polar orthorhombic (Pca2_1) HfO2, La on 3.12% of cation sites, Y on 3.12% of cation sites, compensating O vacancies on 1.56% of O sites (fully relaxed Hf30LaYO63 supercell, one special quasi-random structure) was studied in HSE (remark: not checked against measurements), where its calculated band-gap energy (counting any defect levels) equals 5.06 eV.

perovskite BaTiO3 with 1 Zn for Ti and 1 O vacancy in 8 formula units (lowest arrangement found, stress-free, space group Cm) was studied in GGA-PBEsol (remark: not checked against measurements), where its calculated band-gap energy equals 1.84 eV.

Within HSE06 on r2SCAN+rVV10 geometries, the SnS-type PbSe monolayer (optimized from a polar starting geometry) (remark: not checked against measurements; it has no polar well) is found to have a calculated band-gap energy of 1.86 eV.

tetragonal HfO2:Y,P (P42/nmc, 3.12% Y and 3.12% P relative to all cations) (fully relaxed Hf30YPO64 supercell, one special quasi-random structure) was studied in r2SCAN+rVV10 (remark: not checked against measurements), where its calculated band-gap energy (counting any defect levels) equals 5.07 eV.

Within DFT-LDA, polar o-ZrO2 co-doped with cation-site Al (6.25%) and anion-site Cl (3.12%) (fully relaxed Zr30Al2O62Cl2 supercell, one special quasi-random structure) (remark: not checked against measurements) is found to have a calculated band-gap energy (counting any defect levels) of 3.78 eV.

Within DFT-LDA, a parallel bilayer of CdCl2 in AbC AbC stacking (sites lettered from the bottom, anions in capitals) (remark: not checked against measurements) is found to have a calculated band-gap energy of 3.70 eV.

cation-codoped polar orthorhombic HfO2 containing Ba (3.12% of cation sites) and Nb (6.25% of cation sites) (zero pressure, single Hf29Nb2BaO64 SQS realization, uniform (no nucleation or domain walls) switching through the tetragonal phase) was studied in HSE06 on r2SCAN+rVV10 geometries, where its calculated band-gap energy (at the transition state) equals 4.77 eV.

Within HSE06 on r2SCAN+rVV10 geometries, calcium- and hafnium-codoped wurtzite Al0.67Sc0.33N, with 8.33% and 8.33% of cation sites occupied, respectively (fully relaxed Al24Sc16Hf4Ca4N48 supercell, one special quasi-random structure) (remark: this method missed its lab check) is found to have a calculated band-gap energy (counting any defect levels) of 3.26 eV.